First-principles data

CrPt2Ni in I-4m2 was studied in DFT (PBEsol), where its electronic density of states near the Fermi level (within about 0.4 eV) equals 1.197 states/eV per atom and its max. atomic spin moment ms equals 2.212 Bohr magnetons. The Sb_{Sn} defect in SnSr₄O₆ in R3̄c, #167 (1/4 substitution) was studied in DFT (r2SCAN) (remark: doubtful), where its energy of substitution equals 2.21 eV. Within rev-vdW-DF2, a sheet of 2H-WTe2 in P63/mmc (2 layers) (remark: doubtful) is found to have a CBM effective mass of 0.46 m_e. Pb substituting for Al (next to 6 Al, 4 Ni and 4 Ru) in RuRhNiAl3 in P4mm (8.33% Pb) was studied in DFT (r2SCAN), where its electronic density of states near the Fermi level (within about 0.4 eV) equals 0.303 states/eV per atom. Within DFT (LDA), Ta₂SrBa₃O₉ in P3̄m1, #164 is found to have a calculated energy gap of 3.36 eV. Within OFR2, Ga₃Ag₃Ca(010) surface in P2₁/m, #11 (8.7 Å thin film) is found to have an electronic density of states near the Fermi level (within about 0.2 eV) of 0.424 states/eV per atom. Within PET-MAD-S 1.6+D3(BJ) (machine-learned potential), Ag₃CuCa₄Te₄F₄ in I4̄2m, #121 is found to have an isotropic shear modulus μ (Hill approximation) of 21.89 GPa, a polycrystalline Young's modulus (Hill) of 58.62 GPa, a highest Gamma-point phonon wavenumber of the calculated cell of 299.4 cm^-1, a mixing energy relative to CaCuTeF and CaAgTeF in the P4/nmm structure of 14.52 meV/atom, a Poisson's ratio (Voigt–Reuss–Hill average) of 0.339 and a polycrystalline longitudinal sound velocity of 3.915 km/s. Within WC, the Cr_{Ta} defect (6-fold site) in tantalum nitride (TaN) in P6̄2m, #189 (with 16.7% chromium) is found to have an electronic density of states near the Fermi level (within about 0.4 eV) of 0.340 states/eV per atom, a spin polarisation in the vicinity of the Fermi level of 50.35 %, a total magnetic moment per cell of 1.089 Bohr magnetons and a max. atomic spin moment ms of 1.179 Bohr magnetons. Ba₄As₂S in Fd3̄m, #227 was studied in PBEsol+D3(BJ), where its CBM effective mass equals 0.43 m_e. Within DD-r2SCANH, a neutral Te vacancy (site 3 of 3) in Ga8Te3Se4S in Pm (32-atom cell) is found to have a calculated maximum gap around the Fermi energy of 1.049 eV and a calculated HOMO-LUMO gap of 1.049 eV. Within DFT (PBEsol), Sc₄MgC₂S in P6̄m2, #187 (remark: without LO-TO splitting) is found to have a highest Γ-point phonon frequency of 534 cm^-1. Within DFT (PBEsol), the Ge_{Si} defect (5-fold site) in CuPt₄La₂Si₃ in C222, #21 (1/9 substitution) is found to have an energy of substitution of 0.45 eV.